{"formula": "4H-carborundum", "case": "substitutional Cl on the C site adjacent to substitutional P on the Si site, 4H polytype, charge -1, spin 1/2, on the hexagonal site of C and the quasi-cubic site of Si, about C1 symmetry, nucleus: C with 4 Si at 1.84 to 1.89 Å, 1.84 Å from the atom with the most spin", "xc": "DD-PBE0 on HSE06 geometries", "remark": "rough, as it's sensitive to the k-mesh", "isotropic ¹³C hyperfine coupling a [MHz]": 21.4, "axial ¹³C hyperfine coupling b (A∥ = a + 2b) [MHz]": 2.77}
{"formula": "cubic diamond (carbon)", "case": "Ni on a lattice site, charge -2, spin 1, about C3v symmetry, nucleus: C with 3 C at 1.48 to 1.50 Å and 1 Ni at 1.78 Å, 1.78 Å from the atom with the most spin, mean of 3 alike", "xc": "PBEsol on HSE06 geometries", "isotropic ¹³C hyperfine coupling a [MHz]": 11.7, "axial ¹³C hyperfine coupling b (A∥ = a + 2b) [MHz]": 11.9, "net spin on the atom (in its Voronoi cell) [electrons]": 0.189}